We ran r2SCAN+rVV10 on polar orthorhombic (Pca21) ZrO2 with Y on 6.25% of the cation sites and compensating vacancies on 1.56% of the O sites (clamped to the polar phase's (111) plane at 0% biaxial strain, in its own lowest orientation, one quasi-random Zr30Y2O63 cell) and found that its volume per cation site is 34.27 Å³ and its mean in-plane stress (positive if tensile) is 0.1 GPa. When polar orthorhombic ZrO2 with C substituting for 6.25% of the cations (stress-free, one quasi-random Zr30C2O64 cell, uniform polarization reversal through the tetragonal structure) is calculated with r2SCAN+rVV10 (remark: the tetragonal structure is distorted), the volume per cation site (at the transition state) is 33.96 Å³ and the calculated band gap (at the transition state) is 4.34 eV. We ran r2SCAN+rVV10 on wurtzite Al0.83Sc0.17N with compensating vacancies on 4.17% of the cation sites and compensating vacancies on 4.17% of the N sites (stress-free, one quasi-random Al38Sc8N46 cell) and found that its volume per cation site is 21.98 Å³, its c/a ratio is 1.546 and its mean internal parameter u is 0.4032. When ZrO2 (polar orthorhombic, No. 29) doped with Ta on 3.12% of cation sites and N on 1.56% of anion sites (stress-free, one quasi-random Zr31TaO63N cell) is calculated with r2SCAN+rVV10, the volume per cation site is 33.83 Å³ and the mean polar displacement of the anions from their fluorite sites is 0.286 Å.